{"formula": "Sn3Si4C3", "sg": "Cm, No. 8", "xc": "r2SCAN+D3(BJ)-ATM", "formation energy [eV per atom]": 0.35}
{"formula": "MoCu", "sg": "Pmmn, No. 59", "xc": "GGA-PBEsol", "formation energy [eV per atom]": 0.24}
{"formula": "Ti2Bi5S12", "sg": "C2/m", "xc": "GGA-PBEsol", "formation energy [eV per atom]": -0.62}
{"formula": "LaPdAl4Ge2", "sg": "R-3m, No. 166", "xc": "LDA", "remark": "doubtful: it includes the strain energy of another functional's geometry", "formation energy [eV per atom]": -0.60}